Calculated properties

Within hybrid DFT (HSE06), Ag$_{5}$GeO$_{4}$ in P2$_{1}$/c is found to have an enthalpy of formation of -0.5 eV/atom.

Within DFT (r2SCAN), BiSe$_{2}$Tl in I4$_{1}$/amd (NSP calculation) is found to have an enthalpy of formation of -0.4 eV/atom.

GeO$_{5}$SrZr in C2/c was studied in r2SCAN+rVV10, where its enthalpy of formation equals -3.0 eV/atom.

Within hybrid DFT (HSE06), ZnGaAsS in R3m is found to have an enthalpy of formation of -0.7 eV/atom.

La4Y11S22 in C2/m was studied in r2SCAN+rVV10, where its enthalpy of formation equals -2.5 eV/atom.

N$_{6}$Sc$_{5}$Y in C2/m was studied in DFT (r2SCAN), where its enthalpy of formation equals -2.1 eV/atom.

MgNb$_{2}$Ru$_{3}$ in P$\bar{3}$m1 was studied in DFT (r2SCAN), where its enthalpy of formation equals -0.4 eV/atom.

Within DFT (r2SCAN), B$_{2}$MgNb$_{5}$ in I4/mcm is found to have an enthalpy of formation of -0.2 eV/atom.

Within DFT (r2SCAN), ScHf3N2 in P-3m1 is found to have an enthalpy of formation of -1.4 eV/atom.

Within DFT (r2SCAN), orthorhombic CaHfO3 in Pnma is found to have an enthalpy of formation of -3.7 eV/atom. Experiment gives CaHfO3 (Pnma) a formation enthalpy of -433 kcal/mol (298 K).

AgKTe in P4/nmm was studied in r2SCAN+rVV10, where its enthalpy of formation equals -0.7 eV/atom.

Within DFT (r2SCAN), Ba$_{7}$Nb$_{4}$O$_{21}$Ti$_{2}$ in R$\bar{3}$m is found to have an enthalpy of formation of -3.3 eV/atom.